Simulation summary

r²SCAN gives Ca2Pd3Zn in R-3m a Drude plasma energy ħΩ_p of 4.44 eV, a √⟨v_F²⟩ of 6.92 ×10⁵ m/s, a product of resistivity and mean free path of 18.4 ×10⁻¹⁶ Ω m², a minimum plasma frequency of 3.99 eV, a largest principal plasma frequency of 5.23 eV and a ρλ product along the best axis of 14.6 ×10⁻¹⁶ Ω m².
r²SCAN gives Li4ZrNbTe2O12 in P1 a Drude plasma energy ħΩ_p of 1.88 eV, a √⟨v_F²⟩ of 3.48 ×10⁵ m/s, a product of resistivity and mean free path of 48.9 ×10⁻¹⁶ Ω m², a minimum plasma frequency of 1.78 eV, a largest principal plasma frequency of 2.00 eV and a ρλ product along the best axis of 44.9 ×10⁻¹⁶ Ω m².
r²SCAN predicts that thulium zinc germanide (Tm4Zn5Ge6) in Cmc2_1 has a Drude plasma energy ħΩ_p of 1.33 eV, a √⟨v_F²⟩ of 4.21 ×10⁵ m/s, a product of resistivity and mean free path of 127 ×10⁻¹⁶ Ω m², a minimum plasma frequency of 0.99 eV, a largest principal plasma frequency of 1.53 eV and a ρλ product along the best axis of 99.6 ×10⁻¹⁶ Ω m².
r2SCAN+rVV10 predicts that FrAg4Cl7 in Immm has a Drude plasma energy ħΩ_p of 2.14 eV, a √⟨v_F²⟩ of 2.82 ×10⁵ m/s, a product of resistivity and mean free path of 34.0 ×10⁻¹⁶ Ω m², a minimum plasma frequency of 0.34 eV, a largest principal plasma frequency of 3.21 eV and a ρλ product along the best axis of 16.6 ×10⁻¹⁶ Ω m².
r2SCAN+U predicts that Ti2O3F in Pmn2_1 has a Drude plasma energy ħΩ_p of 1.57 eV, a √⟨v_F²⟩ of 2.11 ×10⁵ m/s, a product of resistivity and mean free path of 42.2 ×10⁻¹⁶ Ω m², a minimum plasma frequency of 0.15 eV, a largest principal plasma frequency of 2.69 eV and a ρλ product along the best axis of 14.4 ×10⁻¹⁶ Ω m².
r²SCAN gives nickel palladium boride (Ni2PdB) in Cmcm a Drude plasma energy ħΩ_p of 4.46 eV, a √⟨v_F²⟩ of 3.60 ×10⁵ m/s, a product of resistivity and mean free path of 9.55 ×10⁻¹⁶ Ω m², a minimum plasma frequency of 4.22 eV, a largest principal plasma frequency of 4.70 eV and a ρλ product along the best axis of 9.14 ×10⁻¹⁶ Ω m².
r²SCAN gives Hf5NbRh4 in P4/mmm a Drude plasma energy ħΩ_p of 4.50 eV, a √⟨v_F²⟩ of 4.40 ×10⁵ m/s, a product of resistivity and mean free path of 11.4 ×10⁻¹⁶ Ω m², a minimum plasma frequency of 2.05 eV, a largest principal plasma frequency of 5.32 eV and a ρλ product along the best axis of 8.32 ×10⁻¹⁶ Ω m².
r²SCAN predicts that strontium nickel antimonide (SrNi5Sb2) in Immm has a Drude plasma energy ħΩ_p of 3.23 eV, a √⟨v_F²⟩ of 2.79 ×10⁵ m/s, a product of resistivity and mean free path of 14.7 ×10⁻¹⁶ Ω m², a minimum plasma frequency of 2.85 eV, a largest principal plasma frequency of 3.60 eV and a ρλ product along the best axis of 10.7 ×10⁻¹⁶ Ω m².